Simulation summary

At the r2SCAN level, ruthenium monosilicide (Pm$\bar{3}$m) ((100) equi-biaxial tensile straining with free Poisson relaxation perpendicular to the plane) (remark: past the first instability in r2SCAN) shows an in-plane Cauchy stress (σ$_1$ + σ$_2$)/2 under 8% biaxial strain of 34.6 GPa, an in-plane Cauchy stress (σ$_1$ + σ$_2$)/2 under 10% biaxial strain of 39.1 GPa, an in-plane Cauchy stress (σ$_1$ + σ$_2$)/2 under 12% biaxial strain of 42.1 GPa, an in-plane Cauchy stress (σ$_1$ + σ$_2$)/2 under 14% biaxial strain of 43.1 GPa and an in-plane Cauchy stress (σ$_1$ + σ$_2$)/2 under 16% biaxial strain of 41.5 GPa.